DFT results

Rb3FeSe4 (No. 5) / r2SCAN+rVV10 / average atomic basin volume of rubidium from Bader analysis 29.5 Å³ / average atomic basin volume of iron from Bader analysis 13.4 Å³ / average atomic basin volume of selenium from Bader analysis 40.0 Å³
RbPb2UBr8 (No. 10) / r2SCAN+U / average atomic basin volume of rubidium from Bader analysis 28.4 Å³ / average atomic basin volume of lead from Bader analysis 26.8 Å³ / average atomic basin volume of uranium from Bader analysis 23.2 Å³ / average atomic basin volume of bromine from Bader analysis 43.4 Å³
CsTlBeF4 (No. 11) / r2SCAN / average atomic basin volume of cesium from Bader analysis 34.9 Å³ / average atomic basin volume of thallium from Bader analysis 27.0 Å³ / average atomic basin volume of beryllium from Bader analysis 1.3 Å³ / average atomic basin volume of fluorine from Bader analysis 16.1 Å³
Ca3AlSb3 (Cmce) / r2SCAN+rVV10 / average atomic basin volume of calcium from Bader analysis 15.7 Å³ / average atomic basin volume of aluminum from Bader analysis 9.5 Å³ / average atomic basin volume of antimony from Bader analysis 51.5 Å³
Mn2ZnN (No. 12) / r2SCAN / average atomic basin volume of manganese from Bader analysis 10.7 Å³ / average atomic basin volume of zinc from Bader analysis 16.2 Å³ / average atomic basin volume of nitrogen from Bader analysis 10.0 Å³
Rh6IrPd (No. 123) / r2SCAN / average atomic basin volume of rhodium from Bader analysis 13.7 Å³ / average atomic basin volume of iridium from Bader analysis 15.0 Å³ / average atomic basin volume of palladium from Bader analysis 14.1 Å³
Y3Ni2Ge4 (C2/m) / r2SCAN / average atomic basin volume of yttrium from Bader analysis 15.7 Å³ / average atomic basin volume of nickel from Bader analysis 17.7 Å³ / average atomic basin volume of germanium from Bader analysis 22.9 Å³
FeZrCl6 (No. 15) / r2SCAN+U+rVV10 / average atomic basin volume of iron from Bader analysis 10.8 Å³ / average atomic basin volume of zirconium from Bader analysis 11.6 Å³ / average atomic basin volume of chlorine from Bader analysis 29.5 Å³